First-principles data

Calculations on Ga2AlN2P (P63mc) with rev-vdW-DF2 yield a formation energy of -0.45 eV atom⁻¹.

With HSE06, we obtain for CrVNbN3 (chromium vanadium niobium nitride) (I4mm) (remark: doubtful: it includes the strain energy of another functional's geometry) a formation energy of -1.01 eV atom⁻¹.

With TPSS, we obtain for ordered LaAs0.125P0.375Sb0.5 (I4/mmm) (remark: doubtful: it includes the strain energy of another functional's geometry) a formation energy of -1.39 eV atom⁻¹.

Calculations on RuSi2 (ruthenium silicide) (Immm) with LDA yield a formation energy of -0.41 eV atom⁻¹. In experiments on RuSi2 (phase not stated), the formation enthalpy is -16 kcal/mol (298 K).

With LDA, we obtain for Sc2ZnCoGa4 (Amm2) (remark: doubtful: it includes the strain energy of another functional's geometry) a formation energy of -0.57 eV atom⁻¹.

Calculations on Cd5Hg2S7 (cadmium mercury sulfide) (R3m) with PBEsol yield a formation energy of -0.49 eV atom⁻¹.

Calculations on YScIn6 (P4/mmm) with r²SCAN yield a formation energy of -0.47 eV atom⁻¹.

Calculations on Ba4Mo2SO7 (C2/m) with PBEsol yield a formation energy of -2.30 eV atom⁻¹.

Calculations on PbGe8Si3 (P3m1) with MS1 (remark: doubtful: it includes the strain energy of another functional's geometry) yield a formation energy of 0.14 eV atom⁻¹.

With PBEsol, we obtain for MgGa2Se2S2 (C2) a formation energy of -0.82 eV atom⁻¹.

Calculations on Cd4AsSe2I (Aem2) with HSE06 yield a formation energy of -0.57 eV atom⁻¹.

With MACE-MPA-0 (machine-learned potential), we obtain for Ru3Ir4 intermetallic (I4/mmm) a formation energy of -0.01 eV atom⁻¹.

Calculations on Ca5PdAu4 intermetallic (P4/mmm) with OFR2 (remark: doubtful: it includes the strain energy of another functional's geometry) yield a formation energy of -0.72 eV atom⁻¹.

Calculations on LuScO3 (R3c) with HSE06 yield a formation energy of -3.69 eV atom⁻¹.

Calculations on Zr4B2SbS (P-6m2) with vdW-DF yield a formation energy of -1.01 eV atom⁻¹.

With LDA, we obtain for Co6NiTa2Ti2 intermetallic (P3m1) (remark: doubtful: it includes the strain energy of another functional's geometry) a formation energy of -0.26 eV atom⁻¹.

With PBEsol, we obtain for MgCdZnSe2S (P1) (P1 configuration, 56% heteroatomic pairs) a formation energy of -0.84 eV atom⁻¹.

With RPA@r2SCAN, we obtain for RbLiHgSe2 (rubidium lithium mercury selenide) (I-4m2) (remark: doubtful: it includes the strain energy of another functional's geometry) a formation energy of -1.02 eV atom⁻¹.

With PET-OMat-S (machine-learned potential), we obtain for Zr5Mn3 intermetallic (P4/mmm) a formation energy of -0.05 eV atom⁻¹.

Calculations on BaMgF2 (barium magnesium fluoride) (R-3m) with MS2 (remark: doubtful: it includes the strain energy of another functional's geometry) yield a formation energy of -2.60 eV atom⁻¹.

Calculations on Ti2MnIr2PdSn2 (P-4m2) with LDA (remark: doubtful: it includes the strain energy of another functional's geometry) yield a formation energy of -0.49 eV atom⁻¹.

Calculations on Ni2AgCuIn2 intermetallic (P3m1) with MACE-MPA-0 (machine-learned potential) yield a formation energy of 0.02 eV atom⁻¹.

Calculations on Pb3SeTe2 (C2/c) with vdW-DF2 (remark: doubtful: it includes the strain energy of another functional's geometry) yield a formation energy of -0.47 eV atom⁻¹.

Calculations on Ag2CdSiSeTe3 (Aem2) (Cm configuration, 42% heteroatomic pairs) with PBEsol yield a formation energy of -0.16 eV atom⁻¹.

Calculations on PbHg3Te4 (lead mercury telluride) (I-42m) with HSE06 yield a formation energy of -0.24 eV atom⁻¹.

Calculations on UNi2Si2 (uranium nickel silicide) (P4/nmm) with AM05 (remark: not the ground state; doubtful: it includes the strain energy of another functional's geometry) yield a formation energy of -0.62 eV atom⁻¹.

Calculations on Hf4RuRh intermetallic (P4/mmm) with r²SCAN yield a formation energy of -0.60 eV atom⁻¹.

Calculations on Al2VCr2N5 (R3m) with PBEsol (remark: doubtful) yield a formation energy of -0.98 eV atom⁻¹.

With HSE06, we obtain for NiAu5Ag2 (I4/mmm) (remark: doubtful: it includes the strain energy of another functional's geometry) a formation energy of 0.04 eV atom⁻¹.

With PET-MAD-S 1.6+D3(BJ) (machine-learned potential), we obtain for CsIBr2 (P63/mmc) (remark: doubtful: it relaxed to a cell whose proportions differ from the given one's by over 8%) a formation energy of -1.28 eV atom⁻¹.

With r²SCAN, we obtain for ordered InAs0.25Sb0.75 (I-42m) a formation energy of -0.27 eV atom⁻¹.

With PBEsol, we obtain for Au6CuAl2 intermetallic (C2/m) a formation energy of -0.22 eV atom⁻¹.